{"formula": "YTaN2O", "sg": "Pnma, orthorhombic", "case": "(001) surface plane, film thickness 11.0 Å", "xc": "GGA-PBEsol", "surface energy [J/m2]": 1.8}
{"formula": "Sc3ZrPd2", "sg": "P4/mmm, tetragonal", "case": "(101) surface plane, film thickness 12.6 Å", "xc": "v2-sregTM", "work function [eV]": 3.9}